First-principles data

- ThFeAsN (P4/nmm), interstitial Mg: DFT (r2SCAN) (remark: with one Fe atom pushed out of its site, with the framework broken) E_bind (single Mg interstitial) -2.48 eV